First-principles data

HSE06 gives trigonal Sc2SnGeO5 [P3m1] an onset of strong absorption (10 per μm) of 0.510 eV, a reflectance at 589 nm of 23.70 %, a refractive index at 589 nm of 2.631, an extinction coefficient at 589 nm of 0.780, a refractive index at 193 nm of 2.358 and an extinction coefficient at 193 nm of 1.658.
r2SCAN predicts that monoclinic Bi3GaS3Te3 [Pm] ((001) plane strained biaxially by +2.4%) has an onset of strong absorption (10 per μm) of 1.778 eV, a reflectance at 589 nm of 47.36 %, a refractive index at 589 nm of 5.033, an extinction coefficient at 589 nm of 1.360, a refractive index at 193 nm of 0.988 and an extinction coefficient at 193 nm of 1.510.
rev-vdW-DF2 gives InAl3Te4 [P63mc] an onset of strong absorption (10 per μm) of 2.319 eV, a reflectance at 589 nm of 34.96 %, a refractive index at 589 nm of 3.885, an extinction coefficient at 589 nm of 0.171, a refractive index at 193 nm of 0.922 and an extinction coefficient at 193 nm of 2.137.
Hartree-Fock predicts that rhombohedral Na3Ag3Sb2 [R-3m] has an onset of strong absorption (10 per μm) of 5.827 eV, a reflectance at 589 nm of 17.23 %, a refractive index at 589 nm of 2.420, an extinction coefficient at 589 nm of 0.000, a refractive index at 193 nm of 4.173 and an extinction coefficient at 193 nm of 0.898.
HSE06 predicts that rhombohedral ordered LaMo0.5W0.5N3 [R3] (using the Lu2MoWN6 cell parameters) has an onset of strong absorption (10 per μm) of 2.312 eV, a reflectance at 589 nm of 38.55 %, a refractive index at 589 nm of 4.266, an extinction coefficient at 589 nm of 0.199, a refractive index at 193 nm of 1.857 and an extinction coefficient at 193 nm of 1.516.
mTASK predicts that 4H-SnS2 [P63mc] (uniaxial [11-20] strain of -1%) has an onset of strong absorption (10 per μm) of 4.066 eV, a reflectance at 589 nm of 17.94 %, a refractive index at 589 nm of 2.469, an extinction coefficient at 589 nm of 0.000, a refractive index at 193 nm of 2.646 and an extinction coefficient at 193 nm of 0.863. Measurements on unstrained SnS2 (P-3m1) find a refractive index of 2.85 (in the basal plane).
HSE06 gives monoclinic Mg2Ge3ZnO6 [Pm] an onset of strong absorption (10 per μm) of 2.804 eV, a reflectance at 589 nm of 16.01 %, a refractive index at 589 nm of 2.334, an extinction coefficient at 589 nm of 0.000, a refractive index at 193 nm of 2.336 and an extinction coefficient at 193 nm of 0.909.
mBEEF gives beta-BeO ((100) plane strained biaxially by +3%) an onset of strong absorption (10 per μm) of 8.722 eV, a reflectance at 589 nm of 6.069 %, a refractive index at 589 nm of 1.654, an extinction coefficient at 589 nm of 0.000, a refractive index at 193 nm of 1.781 and an extinction coefficient at 193 nm of 0.000. As measured, unstrained BeO (wurtzite, P63mc) has a refractive index of 1.73 (at 589 nm, 293 K).
HSE06 predicts that tetragonal MgIn2S4 [I422] (at a pressure of 4 GPa) has an onset of strong absorption (10 per μm) of 3.406 eV, a reflectance at 589 nm of 23.09 %, a refractive index at 589 nm of 2.849, an extinction coefficient at 589 nm of 0.054, a refractive index at 193 nm of 2.340 and an extinction coefficient at 193 nm of 1.700.
TM gives cubic GeHfO3 [Pm-3m] an onset of strong absorption (10 per μm) of 2.532 eV, a reflectance at 589 nm of 30.07 %, a refractive index at 589 nm of 3.406, an extinction coefficient at 589 nm of 0.263, a refractive index at 193 nm of 1.388 and an extinction coefficient at 193 nm of 1.490.
LDA predicts that tetragonal Y5AgSe8 [I-4] (strained +3.38% in shear between [001] and [100]) has an onset of strong absorption (10 per μm) of 2.050 eV, a reflectance at 589 nm of 39.12 %, a refractive index at 589 nm of 4.267, an extinction coefficient at 589 nm of 0.543, a refractive index at 193 nm of 1.579 and an extinction coefficient at 193 nm of 2.177.
PBEsol gives orthorhombic Cu2ZnSnS4 [Pmn21] (at a pressure of 12 GPa) an onset of strong absorption (10 per μm) of 2.080 eV, a reflectance at 589 nm of 28.92 %, a refractive index at 589 nm of 3.249, an extinction coefficient at 589 nm of 0.478, a refractive index at 193 nm of 2.343 and an extinction coefficient at 193 nm of 1.966. Measurements on Cu2ZnSnS4 (I-4) at ambient pressure find a refractive index of 2.817 (at 590.4 nm, 300 K, spectroscopic ellipsometry).